Simulation summary

Compound	Case	Functional	Remark	Cl 2p3/2 BE (vs. E_vac of the adsorbate-free surface, one-point calibration to experiment) [eV]
fluorinated wurtzite-phase ZnO(10-10) carrying 11.9 F/nm²	Cl atom (in Cl3Zr; bonded to Zr, and to Zn of the surface) of reacted ZrCl4 (split into Cl3F2Zr (with F2 from the slab, on O and Zn) and Cl (on Zn)), coverage 0.75 per nm²	PBEsol ΔSCF on r2SCAN+rVV10 geometries	its lab check passed, but had no case like this; the surface is metastable, as it has a lower form; other products may be lower	205.85